Simulation summary

Task: estimate the DFT (LDA) result for W4TaHf [No. 65] (same cell size and shape as TiTaW4).
Answer: density of states within about 0.2 eV of the Fermi level 0.546 states/eV per atom

Task: estimate the r2SCAN+SOC result for IrTiGe [No. 187] ([0001] axis strained by +1.5%, remaining dimensions unchanged).
Answer: density of states within about 0.2 eV of the Fermi level 0.691 states/eV per atom, mean Fermi velocity 3.954 10⁵ m/s, energy relative to the unstrained cell 3.545 meV/atom and uniaxial stress, positive in tension 4.846 GPa

Task: estimate the hybrid DFT (HSE06) result for fcc Au ((111) plane strained biaxially by +3%).
Answer: density of states within about 0.2 eV of the Fermi level 0.235 states/eV per atom, mean Fermi velocity 16.34 10⁵ m/s and mean in-plane stress, positive in tension 3.238 GPa

Q: What does r2SCAN+SOC give for Mo4TaW [No. 65]?
A: The density of states within about 0.2 eV of the Fermi level is 0.449 states/eV per atom.